Computed values

Task: estimate the DFT-r2SCAN result for a neutral vacant tellurium site (site 4 of 4) in Ge4 Se1 Sn1 Te4 (Cm) (30-atom cell).
Answer: M_tot per cell 0.000 Bohr magnetons and maximum site-projected spin moment 0.000 Bohr magnetons

Q: What does HSE06@PBE give for the Cl2 Cs1 I1(11-20) surface (R-3m) (6.0 Å film)?
A: The calculated E_g^dir is 3.645 eV.

Q: What does r2SCAN+rVV10 give for a neutral vacant sulfur site (site 1 of 3) in Hf1 S3 Se1 Sn1 (P3m1) (24-atom cell, from the pure elements) (remark: doubtful: it includes the strain energy of another functional's geometry)?
A: The formation energy is 2.10 eV.

Q: What does WC give for rock-salt AlAs (Fm-3m)?
A: The electronic density of states at the Fermi level N(E_F) is 0.399 states/eV per atom and the average Fermi velocity is 7.362 10⁵ m/s.

Q: What does PET-OMAD-S (machine-learned potential) give for the α-Ti(11-20) surface (8.8 Å film)?
A: The surface energy is 2.00 J/m².
Experiment gives Ti (P63/mmc) a mean surface energy of 1.7 J/m².

Q: What does r2SCAN+rVV10 give for a sheet of S5 Se1 Th2 (Pm) (1 layer)?
A: The cleavage energy is 0.27 J/m².

Task: estimate the DFT (LDA) result for tungsten tin selenide (WSnSe₄) (P-6m2).
Answer: DOS near E_F (about ±0.4 eV) 0.317 states/eV per atom

Task: estimate the HSEsol result for Cl1 Cs2 I5 Pb1 Sn1 (Pmmm).
Answer: calculated bandgap 1.53 eV

Q: What does DFT-r2SCAN give for the Pd(111) surface (20.5 Å film)?
A: The DOS near E_F (about ±0.2 eV) is 2.060 states/eV per atom.

Task: estimate the vdW-DF result for a (001) slab of zinc tungsten oxide (ZnWO₄) (P2/c) (10.0 Å film).
Answer: electron affinity 4.48 eV

Q: What does PBE+D3 give for a (001) slab of tin sulfide (SnS₂) (Fd-3m) (10.4 Å film) (remark: doubtful: it includes the strain energy of another functional's geometry)?
A: The surface energy is 0.46 J/m².

Task: estimate the r2SCAN+rVV10 result for Mo1 Se1 Te1 (P6₃mc).
Answer: hole effective mass m_h* harmonically averaged over directions 1.091 m₀

Task: estimate the DFT-r2SCAN result for P substituting for O (site 6 of 8) in SiO2 (P1) (1 in 16) (remark: doubtful: it includes the strain energy of another functional's geometry).
Answer: ΔE_sub 5.80 eV

Task: estimate the DFT (LDA) result for a neutral Al interstitial in MnZnAl4Te8 (P1) (28-atom cell, from the pure elements) (remark: doubtful: it includes the strain energy of another functional's geometry).
Answer: formation energy 1.40 eV

Task: estimate the DFT-PBE result for a (010) slab of AgAl₃ intermetallic (P2/c) (11.5 Å film).
Answer: mean nearest-neighbour distance 2.796 Å, slab thickness between the outermost nuclei 9.931 Å and shortest nearest-neighbor distance 2.769 Å

Q: What does PET-OMat-S (machine-learned potential) give for Ag2 As2 S3 Se3 (Cm)?
A: The formation enthalpy is 0.01 eV/atom.

Q: What does DFT-PBE give for a neutral vacant lithium site in lithium niobium fluoride (LiNbF₆) (R-3) (32-atom cell, from the pure elements) (remark: doubtful: it includes the strain energy of another functional's geometry)?
A: The formation energy is 7.90 eV.

Task: estimate the DFT-HSE06 result for Sc2InAlO6 (R3).
Answer: calculated largest gap near E_F 5.529 eV and calculated E_gap (HOMO-LUMO) 5.529 eV

Task: estimate the DFT-PBE result for a neutral vacant nitrogen site (site 3 of 6) in tantalum niobium nitride (TaNbN₂) (Pm) (24-atom cell).
Answer: DOS near E_F (about ±0.4 eV) 0.250 states/eV per atom

Q: What does PBE+D3(BJ) give for Sc substituting for V (next to 3 Se and 3 Te) in V2S2SeTe (P3m1) (12.5% Sc)?
A: The DOS near E_F (about ±0.4 eV) is 0.628 states/eV per atom, the spin polarization P close to the Fermi level is -5.08 %, the M_tot per cell is 6.428 Bohr magnetons and the maximum site-projected spin moment is 1.018 Bohr magnetons.

Q: What does PET-OMat-S (machine-learned potential) give for Ge2 Sb1 V1 (R3m)?
A: The formation enthalpy is 0.19 eV/atom.

Task: estimate the DFT (LDA) result for sodium indium selenide (NaInSe₂) (R-3m).
Answer: calculated largest gap near E_F 0.977 eV and calculated E_gap (HOMO-LUMO) 0.977 eV

Q: What does SevenNet-0 (machine-learned potential) give for a neutral vacant iodine site (next to 2 Cd and 1 Mg) in a sheet of magnesium cadmium iodide (MgCdI₄) (36-atom cell, from the pure elements)?
A: The formation energy is 1.20 eV.

Q: What does DFT-PBEsol give for a (101) slab of NiIn₂ intermetallic (I4/mcm) (10.5 Å film)?
A: The electron work function is 4.08 eV.